Computed values

Calculations on trigonal Hg2SSe (P3m1) (+2% axial strain in the [0001] direction) with Stillinger-Weber (force field) yield an E_strained − E_unstrained of 2.232 meV/atom and an applied uniaxial stress (σ > 0 for tension) of 1.359 GPa. Measurements on LuTaO4 (phase not stated) find a density of 9.75 g/cm³. Calculations on LuTaO4 (P-4m2) with GGA-PBE yield a density of 10.30 g/cc, a mean nearest-neighbour (NN) spacing of 2.077 Å, a unit-cell edge length a of 3.564 Å, a lattice parameter c of 5.327 Å and an average Lu-site bond length (4 nearest neighbors) of 2.137 Å. Experiment gives TiAl3 (I4/mmm) a density of 3.36 g/cm³. With GGA-PBE, we obtain for TiAl3 (Imm2) a unit-cell edge length a of 2.891 Å, a b of 9.222 Å, a lattice parameter c of 4.863 Å, a density of 3.300 g/cc and a mean nearest-neighbour (NN) spacing of 2.804 Å. With GGA-PBE, we obtain for Fe2Co3Cu3 (P4mm) (+1.2% biaxial strain in the (001) plane) a unit-cell edge length a of 3.668 Å, a lattice parameter c of 6.915 Å, a density of 8.551 g/cc, a mean nearest-neighbour (NN) spacing of 2.473 Å, a d_min(Cu–first shell) of 2.518 Å and a maximum distance from Cu to its first-shell neighbors of 2.626 Å. Measurements on unstrained ZnSe (F-43m) find a band gap of 2.67 eV (300 K, direct). Calculations on zinc blende ZnSe (F-43m) ((111)-plane biaxial strain: +1%) with PBE0 yield a calculated energy gap of 2.55 eV. With r²SCAN+rVV10, we obtain for orthorhombic Ta2NbN3 (Ima2) (remark: doubtful: it includes the strain energy of another functional's geometry) an enthalpy of formation of -1.44 eV/atom. Calculations on hexagonal Cu2InGaO4 (P-6m2) (+0.75% axial strain in the [0001] direction) with PBE0 yield a calculated minimum vertical band gap of 3.375 eV. Calculations on a sheet of HfZrS4 with GGA-PBEsol yield an enthalpy of formation of -1.58 eV/atom. Calculations on cubic Ca2TiMnO6 (Fm-3m) with SevenNet-l3i5 (machine-learned potential) (remark: not the ground state) yield a lowest optical phonon frequency at Γ (imaginary shown as negative) of -201.9 cm-1. Calculations on orthorhombic WTiO4 (Pmmm) with r²SCAN yield a maximum distance from W to its first-shell neighbors of 2.031 Å. With GGA-PBE, we obtain for CdZnSSe (Pmm2) (remark: without LO-TO splitting) a highest Γ-point phonon frequency of 255 cm-1. Calculations on rhombohedral PtNi3Sn4 (R3m) with RPBE yield an electronic DOS in a window of about ±0.2 eV centered on the Fermi energy of 0.433 states/eV per atom. Calculations on monoclinic WMo3 (C2/m) (R-3m site ordering) with GGA-PBE yield a cell volume per atom of 15.8 Å³/atom. Calculations on tetragonal Ca2RuSnO6 (P4/mmm) (at the lattice parameters of Pb2RuSnO6) with GGA-PBE yield a calculated energy gap of 0.00 eV. Calculations on tetragonal NbAg (P4/nmm) ((001)-plane biaxial strain: -0.5%) with GGA-PBEsol yield a cell volume per atom of 17.3 Å³/atom. Calculations on cadmium thiochromite thiospinel ((001)-plane biaxial strain: -0.5%) with GGA-PBE yield a lowest optical phonon frequency at Γ (imaginary shown as negative) of 92.28 cm-1.